formula; case; method; remark; initial-state O 1s core-level binding energy shift relative to the O average in the defect-free film [eV]; initial-state contribution to the O 1s binding energy shift, referenced to the same atom with no defect present [eV]
low-density amorphous structure of InGaZnO4 at 4.75 grams per cubic centimetre; "O atom (bonded to 2 In, 1 Ga and 1 Zn; 3.41 Å from the defect) at an O vacancy holding one H (charge -1; as H on metal; the missing O was bonded to 1 In, 1 Ga and 1 Zn; nearest metals Zn at 1.6 Å, Ga at 2.0 Å, In at 2.5 Å, Ga at 3.2 Å and Zn at 3.7 Å)"; r²SCAN; "not checked against measurements; a learned potential made the glass; metals trap two of the electrons, and in HSE06 such forms are almost never as stable as charge +1; without the cell's charged background, about 0.2 eV higher per unit of positive charge; with the core hole its sign may differ"; 0.15; -0.71